Simulation summary

MACE-MPA-0 (machine-learned potential) run on La2YLuO6 (Pm), -1.5% uniaxial strain along [100] finished: volume = 15 Å³ per atom
r2SCAN meta-GGA run on ZnMg (Pmma, no. 51) finished: volume = 17 Å³ per atom
DFT (PBEsol) run on NbSiO4 (P2, no. 3) finished: volume = 18 Å³ per atom
DFT (PBE) run on TiSnO3 (R-3, no. 148) finished: volume = 17 Å³ per atom
DFT (PBEsol) run on WCrN2 (P-6m2, no. 187), -1% biaxial strain in the (0001) plane finished: volume = 9 Å³ per atom
DFT (PBEsol) run on Al2InN3 (Cmc21, no. 36), -1.5% uniaxial strain along [001] finished: volume = 12 Å³ per atom
DFT (PBEsol) run on Al3LaC3 (P63/mmc, no. 194), -1.2% biaxial strain in the (0001) plane finished: volume = 13 Å³ per atom
r2SCAN meta-GGA run on thorium digermanide (ThGe2) (I41/amd, no. 141), -1.5% biaxial strain in the (001) plane finished: volume = 23 Å³ per atom
rVV10 run on Mo4SeTe7 (Pm, no. 6) finished: volume = 26 Å³ per atom
rigid-ion Morse (force field) run on GeSiO4 (P321, no. 150) finished: volume = 18 Å³ per atom
PET-OMat-S (machine-learned potential) run on Co2FeMn (P4mm, no. 99), +0.5% uniaxial strain along [100] finished: volume = 11 Å³ per atom
GFN1-xTB (tight binding) run on Ga3AlAs4 (Fmm2) finished: volume = 23 Å³ per atom